Calculated properties

| Formula | Case | Theory | Remark | Result |
|---|---|---|---|---|
| bare Mo(110) | C atom (bonded to H and 2 C, and to 2 Mo of the surface) of intact adsorbed CoCp2, coverage 0.89 per nm² | PBEsol ΔSCF on r2SCAN+rVV10 geometries | its lab check passed, but had no case like this; partly dissociated, with a bond stretched by over 18% | BE(C 1s) relative to the Fermi edge with single-line experimental calibration 284.27 eV |
| α-cristobalite SiO2(101) with 4.9 single silanols per nm² | C atom (in C3H7Cl2Si; bonded to 2 H and 2 C) of the adsorbed product of the step O-H* + Si(nPr)Cl3 → O-Si(nPr)Cl2* + HCl, coverage 0.61 per nm² | r2SCAN ΔSCF on r2SCAN+rVV10 geometries | its lab check passed, but had no case like this; the product may have lower forms | binding energy Eb of the carbon 1s level with respect to the vacuum level of the surface without adsorbates (calibrated to one measured line) 290.41 eV |
| W(110) (clean surface) | C atom (in C8H24N4Ta; bonded to 3 H and N; C-N 1.46 Å) of reacted Ta(NMe2)5 (split into C8H24N4Ta (on W) and C2H6N (on W)), coverage 0.88 per nm² | PBEsol ΔSCF on r2SCAN+rVV10 geometries | its lab check passed, but had no case like this; other products may be lower | BE(C 1s) relative to the Fermi edge with single-line experimental calibration 285.49 eV |
| gaseous (cyclopentadienyl)indium (InCp) | C atom (bonded to H, 2 C and In; one of 5 alike), isolated molecule | r2SCAN ΔSCF on r2SCAN+rVV10 geometries | its lab check passed, but lacked some of these elements | vacuum-referenced C 1s core-level binding energy calibrated against one experimental peak 289.87 eV; shift in C 1s core ionisation energy relative to carbon attached to 4 H in CH₄ gas -0.97 eV; C 1s XPS shift due to initial-state effects, relative to C with 4 bonded H neighbors in CH₄ vapor 0.61 eV; core-hole screening part of the C 1s CLS relative to C coordinated to 4 H in an isolated CH₄ molecule -1.58 eV |
| clean C54-TiSi₂(001) | C atom (bonded to H and 2 C; one of 5 alike) of intact adsorbed aniline, coverage 0.64 per nm² | PBEsol ΔSCF on r2SCAN+rVV10 geometries | its lab check passed, but had no case like this; the thin slab distorts; the surface is metastable, as it has a lower form; a bond of the surface opens | BE(C 1s) relative to the Fermi edge with single-line experimental calibration 284.75 eV |
| gaseous (tert-butylimido)tris(diethylamido)niobium (Nb(NtBu)(NEt2)3) | C atom (bonded to 3 H and C; the lower in binding energy of 2 such; one of 3 alike), isolated molecule | PBEsol ΔSCF on r2SCAN+rVV10 geometries | its lab check passed, but lacked some of these elements | vacuum-referenced C 1s core-level binding energy calibrated against one experimental peak 289.79 eV; shift in C 1s core ionisation energy relative to carbon attached to 4 H in CH₄ gas -1.05 eV |
| HfO₂(1̄11) (monoclinic, hydroxylated, 2.3 terminal OH nm⁻² + 2.3 bridging OH nm⁻²) | C atom (bonded to 2 H, O and C) of intact adsorbed SiMe3(OEt), coverage 0.76 per nm² | PBEsol ΔSCF on r2SCAN+rVV10 geometries | its lab check passed, but had no case like this | binding energy Eb of the carbon 1s level with respect to the vacuum level of the surface without adsorbates (calibrated to one measured line) 291.56 eV |
| bare amorphous InGaZnO4 | C atom (bonded to 3 H and C; 0.2 Å above the adsorbate-free surface's top heavy atom; one of 2 alike) of intact adsorbed InEt3, coverage 0.86 per nm² | r2SCAN ΔSCF on r2SCAN+rVV10 geometries | its lab check passed, but had no case like this; one small patch, and a learned potential made the glass; at best metastable, as a reacted form is lower | binding energy Eb of the carbon 1s level with respect to the vacuum level of the surface without adsorbates (calibrated to one measured line) 290.15 eV |
| Co(0001) (clean surface) | C atom (bonded to 3 H and Si; one of 3 alike) of intact adsorbed SiMe3(NMe2), coverage 1.19 per nm² | RPBE ΔSCF on r2SCAN+rVV10 geometries | its lab check passed, but had no case like this; the hole is probably overscreened in this small cell | BE(C 1s) relative to the Fermi edge with single-line experimental calibration 284.13 eV |
| bare Si(100), with buckled dimers (p(2×2)) | C atom (in CH3Al; bonded to 3 H and Al) of reacted AlHMe2 (split into CH4Al (on Si) and CH3 (on Si)), coverage 0.85 per nm² | r2SCAN ΔSCF on r2SCAN+rVV10 geometries | its lab check passed, but had no case like this; other products may be lower | binding energy Eb of the carbon 1s level with respect to the vacuum level of the surface without adsorbates (calibrated to one measured line) 288.75 eV |
| Ru(0001) with one fcc-bound H atom per top-layer Ru atom | C atom (bonded to H and 2 C, and to 2 Ru of the surface) of intact adsorbed 3-hexyne, coverage 0.99 per nm² | RPBE ΔSCF on r2SCAN+rVV10 geometries | its lab check passed, but had no case like this; at best metastable, as a reacted form is lower; a bond of the surface opens | BE(C 1s) relative to the Fermi edge with single-line experimental calibration 284.17 eV |
| adsorbate-free CoSi₂(111) cut to expose an intact Si-Co-Si sandwich layer | C atom (bonded to 3 H and S) of intact adsorbed MeSH, coverage 0.91 per nm² | RPBE ΔSCF on r2SCAN+rVV10 geometries | its lab check passed, but had no case like this | BE(C 1s) relative to the Fermi edge with single-line experimental calibration 284.78 eV |
| clean RuAl(110) surface | C atom (bonded to 3 H and C; C-C 1.53 Å; one of 2 alike) of intact adsorbed GaEt3, coverage 1.00 per nm² | r2SCAN ΔSCF on r2SCAN+rVV10 geometries | its lab check passed, but had no case like this; partly dissociated, with a bond stretched by over 18%; at best metastable, as a reacted form is lower | BE(C 1s) relative to the Fermi edge with single-line experimental calibration 284.55 eV |
| (NH₂ + H)/AlN(101̄0) (one Al-NH₂ bond per top Al, one N-H bond per top N) | C atom (in CH3Al; bonded to 3 H and Al) of the adsorbed product of the step N-H* + N-AlMe2* → (N)2AlMe* + CH4 (earlier: AlMe3 monomer binds at N-H and loses Me as CH4), coverage 1.08 per nm² | HSE06 ΔSCF on r2SCAN+rVV10 geometries | its lab check passed, but had no case like this; the product may have lower forms | binding energy Eb of the carbon 1s level with respect to the vacuum level of the surface without adsorbates (calibrated to one measured line) 287.99 eV |
| a-Al₂O₃ functionalized with OH at 7.2 groups/nm² | C atom (bonded to 3 H and In; one of 3 alike) of intact adsorbed InMe3, coverage 0.90 per nm² | r2SCAN ΔSCF on r2SCAN+rVV10 geometries | its lab check passed, but had no case like this; one small patch, and a learned potential made the glass; the surface is metastable, as it has a lower form; at best metastable, as a reacted form is lower; a bond of the surface opens | binding energy Eb of the carbon 1s level with respect to the vacuum level of the surface without adsorbates (calibrated to one measured line) 287.92 eV |
| Cu(111) (clean surface) | C atom (bonded to H, C and S; one of 2 alike) of intact adsorbed thiophene, coverage 1.14 per nm² | r2SCAN ΔSCF on r2SCAN+rVV10 geometries | its lab check passed, but had no case like this | BE(C 1s) relative to the Fermi edge with single-line experimental calibration 284.78 eV |
| β-Si₃N₄ (0001) with surface densities of 6.0 nm⁻² for NH₂ and 6.0 nm⁻² for NH | C atom (in C4H10Ga; bonded to 3 H and C; one of 2 alike) of the adsorbed product of the step N-H* + GaEt3 → N-GaEt2* + C2H6, coverage 0.67 per nm² | r2SCAN ΔSCF on r2SCAN+rVV10 geometries | its lab check passed, but had no case like this; the product may have lower forms | binding energy Eb of the carbon 1s level with respect to the vacuum level of the surface without adsorbates (calibrated to one measured line) 288.65 eV |
| bare TiN(100) | C atom (in C5H9O2; bonded to 4 C) of reacted tBuCOOH (split into C5H9O2 (on Ti) and H (on Ti)), coverage 0.86 per nm² | RPBE ΔSCF on r2SCAN+rVV10 geometries | its lab check passed, but had no case like this; other products may be lower; the hole is probably overscreened in this small cell; a charge-transfer final state, so the main line may lie higher | BE(C 1s) relative to the Fermi edge with single-line experimental calibration 286.25 eV |
| clean NiSi(010) (Pnma setting, b the shortest axis) | C atom (bonded to 3 H and Al) of intact adsorbed AlMe2Cl, coverage 0.89 per nm² | r2SCAN ΔSCF on r2SCAN+rVV10 geometries | its lab check passed, but had no case like this; the thin slab distorts; the surface is metastable, as it has a lower form; at best metastable, as a reacted form is lower | BE(C 1s) relative to the Fermi edge with single-line experimental calibration 283.55 eV |
| Ge(100)-(2×1), with one OH and one H on each dimer, and every OH on the same side of the row | C atom (in C9H24HfN3; bonded to 3 H and C; one of 3 alike) of the adsorbed product of the step O-H* + Hf(NEtMe)4 → O-Hf(NEtMe)3* + HNEtMe, coverage 0.78 per nm² | HSE06 ΔSCF on r2SCAN+rVV10 geometries | its lab check passed, but had no case like this; the product may have lower forms | binding energy Eb of the carbon 1s level with respect to the vacuum level of the surface without adsorbates (calibrated to one measured line) 289.66 eV |
| clean cubic TaN(100) in a distorted geometry | C atom (in C3H10NSi; bonded to 3 H and Si, and to Ta of the surface) of reacted SiMe3(NHSiMe3) (split into C3H10NSi (on Ta) and C3H9Si (on Ta)), coverage 0.65 per nm² | r2SCAN ΔSCF on r2SCAN+rVV10 geometries | its lab check passed, but had no case like this; the thin slab distorts; the surface is metastable, as it has a lower form; the slab is probably too thin, so it may be 0.4 eV off; other products may be lower | BE(C 1s) relative to the Fermi edge with single-line experimental calibration 284.92 eV |
| (010) β-Ga₂O₃ hydroxylated to 5.8 bridging and 5.8 terminal OH/nm² | C atom (in C6H6N; bonded to N and 2 C) of the adsorbed product of the step OH* + aniline → NHPh* + H2O, coverage 0.73 per nm² | PBEsol ΔSCF on r2SCAN+rVV10 geometries | its lab check passed, but had no case like this; the product may have lower forms | binding energy Eb of the carbon 1s level with respect to the vacuum level of the surface without adsorbates (calibrated to one measured line) 290.04 eV |
| gaseous bis(1-dimethylamino-2-methyl-2-propoxo)germanium (Ge(dmamp)2) | C atom (bonded to 3 H and N; the lower in binding energy of 2 such; one of 2 alike), isolated molecule | r2SCAN ΔSCF on r2SCAN+rVV10 geometries | - | vacuum-referenced C 1s core-level binding energy calibrated against one experimental peak 290.85 eV; shift in C 1s core ionisation energy relative to carbon attached to 4 H in CH₄ gas 0.01 eV; C 1s XPS shift due to initial-state effects, relative to C with 4 bonded H neighbors in CH₄ vapor 0.93 eV; core-hole screening part of the C 1s CLS relative to C coordinated to 4 H in an isolated CH₄ molecule -0.92 eV |
| bare NiAl(110) | C atom (bonded to 2 H and C, and to Ni of the surface; one of 2 alike) of intact adsorbed C2H4, coverage 1.08 per nm² | r2SCAN ΔSCF on r2SCAN+rVV10 geometries | its lab check passed, but had no case like this | BE(C 1s) relative to the Fermi edge with single-line experimental calibration 283.96 eV |
| Ir(111), with a quarter layer of O in fcc hollows (2×2) | C atom (bonded to H, O and 2 C) of intact adsorbed AlMe2(OiPr), coverage 0.98 per nm² | PBEsol ΔSCF on r2SCAN+rVV10 geometries | its lab check passed, but had no case like this; at best metastable, as a reacted form is lower | BE(C 1s) relative to the Fermi edge with single-line experimental calibration 285.26 eV |
| gaseous (benzene)(1,3-cyclohexadiene)ruthenium (Ru(C6H6)(chd)) | C atom (bonded to 2 H and 2 C; one of 2 alike), isolated molecule | PBEsol ΔSCF on r2SCAN+rVV10 geometries | its lab check passed, but lacked some of these elements | vacuum-referenced C 1s core-level binding energy calibrated against one experimental peak 289.85 eV; shift in C 1s core ionisation energy relative to carbon attached to 4 H in CH₄ gas -0.99 eV |
| hydroxylated hexagonal La2O3(0001), with 10.0 OH per nm² | C atom (in C4H12HfN2; bonded to 3 H and N; one of 4 alike) of the adsorbed product of the step O-H* + O-Hf(NMe2)3* → (O)2Hf(NMe2)2* + HNMe2 (earlier: Hf(NMe2)4 binds at O-H and loses NMe2 as HNMe2), coverage 0.83 per nm² | r2SCAN ΔSCF on r2SCAN+rVV10 geometries | its lab check passed, but had no case like this; one of several forms of this termination; the surface is metastable, as it has a lower form; the product may have lower forms; a little less sure, as it converged slowly | binding energy Eb of the carbon 1s level with respect to the vacuum level of the surface without adsorbates (calibrated to one measured line) 289.33 eV |